First-principles data

formula	space group	method	remark	result
YBiFe2O6	R3	r2SCAN+U	-	electron DOS effective mass 2.0 m0; conduction-band effective DOS at 300 K 7.1e+19 cm^-3; spacing of the two lowest conduction bands in the spin channel of the CBM 0.13 eV; energy offset to the CBM of the other spin channel 0.17 eV; effective mass of holes 2.0 m0; valence-band density-of-states effective mass 4.9 m0
CaPtGe3	I4mm	DFT-r2SCAN	-	real part of the relative permittivity at 633 nm -0.11; imaginary relative permittivity (2nk) at 633 nm 15
Ti3WB4	Pm	DFT-r2SCAN	-	average Bader charge of Ti 1.40 e; average Bader charge of W 0.45 e; average Bader charge of B -1.16 e
Y6RuS4	Cmcm	DFT-r2SCAN	metallic, and in good metals electrons carry most of the heat	K/μ 1.85; P-wave velocity V_P 5.35 km s⁻¹; speed of sound (transverse waves) 3.00 km s⁻¹; mean sound velocity v_m 3.33 km s⁻¹; Debye temperature 351 K; theoretical minimum κ_L 0.79 W/(m·K)
PtAg2Au	C2/m	DFT-r2SCAN	-	mean Bader basin volume V_Bader of Pt 18.1 Å^3; mean Bader basin volume V_Bader of Ag 15.4 Å^3; mean Bader basin volume V_Bader of Au 17.8 Å^3
PdIn2Ga3	P6_3/mmc	DFT-r2SCAN	-	volume 19.0 Å^3/atom
C13H9FN2O4	P2_1	r2SCAN+rVV10	-	average Bader charge of C 0.52 e; average Bader charge of H 0.13 e; average Bader charge of O -1.20 e; average Bader charge of N -1.27 e; average Bader charge of F -0.67 e
C12H30N4O4	P-1	r2SCAN+rVV10	-	volume 7.6 Å^3/atom
Rb2FeGeF6	Immm	r2SCAN+U	-	magnetic moment per atom 0.00 μB/atom
LaPtIn4	Cmcm	DFT-r2SCAN	-	bulk modulus 77 GPa
SrPdAgSb2	I-4m2	r2SCAN+rVV10	-	absolute value of eQV_zz/h at the palladium nucleus 14.8 MHz; highest Pd NQR frequency 4.45 MHz; electric field gradient V_zz at Ag -1.49 ×10²¹ V/m²; EFG asymmetry parameter η at the Ag site 0.00; electric field gradient V_zz at Sb 22.6 ×10²¹ V/m²; EFG asymmetry parameter η at the Sb site 0.03
BaRhZn	P4/nmm	DFT-r2SCAN	-	mean Bader basin volume V_Bader of Ba 39.0 Å^3; mean Bader basin volume V_Bader of Rh 22.4 Å^3; mean Bader basin volume V_Bader of Zn 26.4 Å^3
Y3Au4Zn4	Immm	DFT-r2SCAN	-	ΔH_f -0.67 eV/atom
Ag6IrCl12	R-3	r2SCAN+rVV10	-	volume 22.4 Å^3/atom
K2Ni(SO4)2·6H2O	P2_1/c	r2SCAN+U shifted to the HSE06 gap	-	energy at which direct absorption first reaches 1 per micrometre 6.73 eV; calculated absorption onset energy minus bandgap 0.43 eV; energy at which direct absorption first reaches 10 per micrometre 8.92 eV; coefficient of direct absorption for 589 nm light 0.00 per μm; ideal solar cell efficiency for a 0.5 μm thick absorber with direct absorption only 0.0 %
NaGaW2O8	P2/c	DFT-r2SCAN	-	average Bader charge of Na 0.90 e; average Bader charge of Ga 2.05 e; average Bader charge of W 3.11 e; average Bader charge of O -1.15 e